Simulation summary

BiTlK2I4Br2 (#1)
functional: DD-PBE0
calculated band-gap energy: 3.31 eV

Hg3ZnSe4 (I-42m)
functional: revM06
calculated band-gap energy: 1.77 eV

SiH (#164)
functional: MN12-SX
calculated band-gap energy: 2.55 eV

ordered Mg0.5Zn0.5O (#141), under biaxial strain of -0.75% in the (001) plane
functional: r2SCAN meta-GGA
calculated band-gap energy: 2.55 eV
lab value: Mg0.5Zn0.5O (alloy): band gap = 4.5 eV (film, metastable solid solution)

CuNCO (#63)
functional: HSE06+D3
calculated band-gap energy: 3.20 eV

CuPtLa2C (#123)
functional: HISS
calculated band-gap energy: 0.00 eV

Cu3Au-type Cu3Pd, at 4.5 gigapascals
functional: rSCAN
calculated band-gap energy: 0.00 eV
lab value: Cu3Pd (Fm-3m) at ambient pressure: band gap = 0 eV (a metal, no gap)

LaScCu2O2Te2 (P4mm)
functional: HSE06 hybrid DFT
calculated band-gap energy: 1.08 eV